First-principles data

hexagonal Ni6GaSn (P-6m2, No. 187) by r²SCAN → mean atoms-in-molecules (AIM) charge on Ni -0.16 e, mean atoms-in-molecules (AIM) charge on Ga 0.42 e, mean atoms-in-molecules (AIM) charge on Sn 0.56 e
monoclinic BiCmI6 (C2, No. 5) by r2SCAN+rVV10 → mean atoms-in-molecules (AIM) charge on Bi 1.19 e, average QTAIM charge on Cm 1.79 e, mean atoms-in-molecules (AIM) charge on I -0.50 e
Sc3Ni8Au (R3m) by r²SCAN → mean atoms-in-molecules (AIM) charge on Sc 1.57 e, mean atoms-in-molecules (AIM) charge on Ni -0.49 e, mean atoms-in-molecules (AIM) charge on Au -0.80 e
monoclinic Rh5Pt12Ag (C2/m, No. 12) by r²SCAN → mean atoms-in-molecules (AIM) charge on Rh 0.27 e, mean atoms-in-molecules (AIM) charge on Pt -0.13 e, mean atoms-in-molecules (AIM) charge on Ag 0.28 e
orthorhombic Sr2NiAg (Amm2, No. 38) by r²SCAN → mean atoms-in-molecules (AIM) charge on Sr 1.25 e, mean atoms-in-molecules (AIM) charge on Ni -1.22 e, mean atoms-in-molecules (AIM) charge on Ag -1.28 e
orthorhombic CaZnGeO4 (Cmcm, No. 63) by r²SCAN → mean atoms-in-molecules (AIM) charge on Ca 1.61 e, mean atoms-in-molecules (AIM) charge on Zn 1.31 e, mean atoms-in-molecules (AIM) charge on Ge 2.43 e, mean atoms-in-molecules (AIM) charge on O -1.34 e
tetragonal Sc2TiGa9 (P4/mmm, No. 123) by r²SCAN → mean atoms-in-molecules (AIM) charge on Sc 1.39 e, mean atoms-in-molecules (AIM) charge on Ti 1.19 e, mean atoms-in-molecules (AIM) charge on Ga -0.44 e
C4H12BrP (P63mc) by r2SCAN+rVV10 → mean atoms-in-molecules (AIM) charge on C -0.80 e, mean atoms-in-molecules (AIM) charge on H 0.09 e, mean atoms-in-molecules (AIM) charge on P 2.88 e, mean atoms-in-molecules (AIM) charge on Br -0.79 e
cubic HfTaFe4 (F-43m, No. 216) by r²SCAN → mean atoms-in-molecules (AIM) charge on Hf 1.43 e, mean atoms-in-molecules (AIM) charge on Ta 0.69 e, mean atoms-in-molecules (AIM) charge on Fe -0.53 e
orthorhombic CsScAmSe5 (Cmcm, No. 63) by r2SCAN+rVV10 → mean atoms-in-molecules (AIM) charge on Cs 0.80 e, mean atoms-in-molecules (AIM) charge on Sc 1.80 e, mean atoms-in-molecules (AIM) charge on Am 1.66 e, mean atoms-in-molecules (AIM) charge on Se -0.85 e
Na4OI2 (I4/mmm) by r²SCAN → mean atoms-in-molecules (AIM) charge on Na 0.85 e, mean atoms-in-molecules (AIM) charge on O -1.62 e, mean atoms-in-molecules (AIM) charge on I -0.89 e
LiNb8O14 (Pbam) by r²SCAN → mean atoms-in-molecules (AIM) charge on Li 0.96 e, mean atoms-in-molecules (AIM) charge on Nb 2.08 e, mean atoms-in-molecules (AIM) charge on O -1.25 e